Computed values

Q: What does r²SCAN+rVV10 give for a surface O atom (bonded to Si, and to In of the adsorbate; 0.5 Å below the adsorbate-free surface's top heavy atom; one of 2 alike) beside the adsorbed product of the step O-H* + (O)2InMe* → (O)3In* + CH4 (earlier: InMe3 binds at O-H and loses Me as CH4, then the grafted group loses Me as CH4 to another O-H) on amorphous SiO2 with 4.1 OH per nm² (coverage 0.69 per nm²) (remark: one small patch, and a learned potential made the glass; the surface is metastable, as it has a lower form; the product may have lower forms)?
A: The interatomic distance between bonded O and Si atoms is 1.62 Å and the bond length between surface O and adsorbate In is 1.99 Å.